Simulation summary

Calculations on the gas-phase dissociative ionization e⁻ + Zn(allyl)Me → Zn(allyl)⁺ + CH3 + 2 e⁻ with r2SCAN-D4//ωB97X-D3(BJ) (remark: not checked against measurements) yield a thermochemical threshold at 0 K of 9.83 eV.
Calculations on the gas-phase ion-pair formation e⁻ + GeF4(py) → GeF3(py)⁺ + F⁻ + e⁻ (py: pyridine) with ωB97M-V//ωB97X-D3(BJ) (remark: not checked against measurements) yield a thermochemical threshold at 0 K of 8.09 eV.
Calculations on the gas-phase dissociative electron attachment e⁻ + Nb(vinyl)F4 → Nb(vinyl)F3⁻ + F with PBE0-D3(BJ)//ωB97X-D3(BJ) (remark: not checked against measurements; a ground state's spin is unsure) yield a thermochemical threshold at 0 K of 3.99 eV.
With CCSD(T)//ωB97X-D3(BJ), we obtain for the gas-phase dissociative ionization e⁻ + 1,3-C4F6 → CF2CFCCF2⁺ + F + 2 e⁻ (parent molecule: hexafluoro-1,3-butadiene) a thermochemical threshold at 0 K of 13.05 eV.
With CCSD(T)//ωB97X-D3(BJ), we obtain for the gas-phase dissociative ionization e⁻ + SiMe3(OEt) → SiMe2(OEt)⁺ + CH3 + 2 e⁻ (remark: not checked against measurements) a thermochemical threshold at 0 K of 9.90 eV.
Calculations on the gas-phase dissociative electron attachment e⁻ + AlCl2(OH2) → AlCl(OH2)⁻ (as loosely held pieces) + Cl with B2GP-PLYP-D3(BJ)//ωB97X-D3(BJ) (remark: not checked against measurements) yield a thermochemical threshold at 0 K of 3.30 eV.
Calculations on electron-impact ion-pair formation from gas-phase CH<sub>2</sub>FCH<sub>2</sub>F giving rearranged CH<sub>2</sub>FCH<sub>2</sub>⁺ and F⁻ (parent molecule: 1,2-difluoroethane) with ωB97M-V//ωB97X-D3(BJ) (remark: not checked against measurements) yield a thermochemical threshold at 0 K of 9.05 eV.
With PBE0-D3(BJ)//ωB97X-D3(BJ), we obtain for dissociative electron ionisation of an isolated H<sub>2</sub>S<sub>2</sub> molecule giving neutral HSS, H⁺ and 2 outgoing electrons (parent molecule: disulfane) (remark: not checked against measurements) a thermochemical threshold at 0 K of 16.60 eV.
Calculations on the gas-phase dissociative electron attachment e⁻ + GeMeEt → GeEt + CH3⁻ with CCSD(T)//ωB97X-D3(BJ) (remark: not checked against measurements) yield a thermochemical threshold at 0 K of 2.69 eV.
With ωB97M-V//ωB97X-D3(BJ), we obtain for the gas-phase ion-pair formation e⁻ + MoCl2(NH2) → MoCl(NH2)⁺ + Cl⁻ + e⁻ (remark: not checked against measurements) a thermochemical threshold at 0 K of 8.30 eV.
With ωB97M-V//ωB97X-D3(BJ), we obtain for dissociative electron ionisation of an isolated GeClBr<sub>2</sub> molecule giving neutral GeClBr, Br⁺ and 2 outgoing electrons (remark: not checked against measurements) a thermochemical threshold at 0 K of 13.03 eV.
Calculations on the gas-phase dissociative electron attachment e⁻ + GaMe2Br → GaMeBr⁻ + CH3 with r2SCAN-D4//ωB97X-D3(BJ) (remark: not checked against measurements) yield a thermochemical threshold at 0 K of 1.07 eV.
Calculations on gas-phase negative ion formation via e⁻ + ZnFBr → ZnF⁻ + Br with PBE0-D3(BJ)//ωB97X-D3(BJ) (remark: not checked against measurements) yield a thermochemical threshold at 0 K of 1.93 eV.
Calculations on the gas-phase dissociative ionization e⁻ + SiMe2(nPr) → SiMe(nPr) + CH3⁺ + 2 e⁻ with B2GP-PLYP-D3(BJ)//ωB97X-D3(BJ) (remark: not checked against measurements) yield a thermochemical threshold at 0 K of 12.44 eV.
With B2GP-PLYP-D3(BJ)//ωB97X-D3(BJ), we obtain for the electron-induced ion-pair dissociation of gaseous AlCl(PH<sub>3</sub>) into PH<sub>3</sub>⁺ and AlCl⁻ (remark: not checked against measurements) a thermochemical threshold at 0 K of 9.72 eV.
Calculations on the gas-phase dissociative electron attachment e⁻ + AlCl(NHMe) → AlCl⁻ + NHMe with B2GP-PLYP-D3(BJ)//ωB97X-D3(BJ) (remark: not checked against measurements) yield a thermochemical threshold at 0 K of 2.12 eV.
With r2SCAN-D4//ωB97X-D3(BJ), we obtain for the gas-phase dissociative electron attachment e⁻ + CF2I → CF2⁻ + I (remark: not checked against measurements) a thermochemical threshold at 0 K of 0.75 eV.
Calculations on the gas-phase dissociative ionization e⁻ + InMe2(NSi2H6) → InMe(NSi2H6) + CH3⁺ + 2 e⁻ with PBE0-D3(BJ)//ωB97X-D3(BJ) (remark: not checked against measurements) yield a thermochemical threshold at 0 K of 12.60 eV.
With r2SCAN-D4//ωB97X-D3(BJ), we obtain for the gas-phase dissociative electron attachment e⁻ + InH(NMe2)2 → In(NMe2)2⁻ + H (remark: not checked against measurements) a thermochemical threshold at 0 K of 0.82 eV.
Calculations on the gas-phase ion-pair formation e⁻ + InMe3(py) → InMe3⁻ + pyridine⁺ + e⁻ (py: pyridine) with B2GP-PLYP-D3(BJ)//ωB97X-D3(BJ) (remark: not checked against measurements) yield a thermochemical threshold at 0 K of 9.71 eV.
Calculations on the gas-phase dissociative ionization e⁻ + ClNO2 → NO2⁺ + Cl + 2 e⁻ with r2SCAN-D4//ωB97X-D3(BJ) (remark: not checked against measurements) yield a thermochemical threshold at 0 K of 11.23 eV.
With ωB97M-V//ωB97X-D3(BJ), we obtain for dissociative ionization of gaseous V(O)H<sub>3</sub> by electron impact to give rearranged V(O)H<sub>2</sub>⁺, neutral H and 2 outgoing electrons (remark: not checked against measurements; unsure, as CCSD(T) disagrees) a thermochemical threshold at 0 K of 9.37 eV.
Calculations on dissociative electron ionisation of an isolated SeOF<sub>4</sub> molecule giving neutral SeOF<sub>3</sub>, F⁺ and 2 outgoing electrons with r2SCAN-D4//ωB97X-D3(BJ) (remark: not checked against measurements) yield a thermochemical threshold at 0 K of 20.47 eV.
With PBE0-D3(BJ)//ωB97X-D3(BJ), we obtain for the gas-phase dissociative electron attachment e⁻ + i-C3F7 → CF3CF⁻ + CF3 (parent molecule: heptafluoroisopropyl radical) (remark: not checked against measurements) a thermochemical threshold at 0 K of 1.95 eV.
Calculations on the gas-phase dissociative electron attachment e⁻ + SiMe(NH2)3 → SiMe(NH2)2⁻ + NH2 with PBE0-D3(BJ)//ωB97X-D3(BJ) (remark: not checked against measurements) yield a thermochemical threshold at 0 K of 3.95 eV.
Calculations on the gas-phase dissociative ionization e⁻ + Si(CF3)4 → Si(CF3)3 + CF3⁺ + 2 e⁻ with B2GP-PLYP-D3(BJ)//ωB97X-D3(BJ) (remark: not checked against measurements) yield a thermochemical threshold at 0 K of 12.53 eV.
With CCSD(T)//ωB97X-D3(BJ), we obtain for the gas-phase ion-pair formation e⁻ + ZnH(NEtMe) → ZnH⁻ + NEtMe⁺ (rearranged) + e⁻ (remark: not checked against measurements) a thermochemical threshold at 0 K of 7.63 eV.
With ωB97M-V//ωB97X-D3(BJ), we obtain for gas-phase negative ion formation via e⁻ + CBr<sub>3</sub>I → CBr<sub>3</sub>⁻ + I (remark: not checked against measurements) a thermochemical threshold at 0 K of -0.68 eV.
With ωB97M-V//ωB97X-D3(BJ), we obtain for the gas-phase dissociative electron attachment e⁻ + tBuI → CH3CICH3⁻ + CH3 (parent molecule: tert-butyl iodide) (remark: not checked against measurements) a thermochemical threshold at 0 K of 2.84 eV.
With r2SCAN-D4//ωB97X-D3(BJ), we obtain for the electron-induced ion-pair dissociation of gaseous Mo(CO)2(PF3) into CO⁺ and Mo(CO)(PF3)⁻ (remark: not checked against measurements) a thermochemical threshold at 0 K of 15.13 eV.
With CCSD(T)//ωB97X-D3(BJ), we obtain for the process e⁻ + CF<sub>3</sub>OO → CF<sub>3</sub> + O<sub>2</sub>⁻ (dissociative attachment, gas phase) (parent molecule: trifluoromethylperoxyl radical) (remark: not checked against measurements) a thermochemical threshold at 0 K of 1.28 eV.
Calculations on gas-phase negative ion formation via e⁻ + RhS<sub>2</sub> → RhS⁻ + S with B2GP-PLYP-D3(BJ)//ωB97X-D3(BJ) (remark: not checked against measurements; a ground state's spin is unsure; a species has a lower, rearranged form) yield a thermochemical threshold at 0 K of 1.97 eV.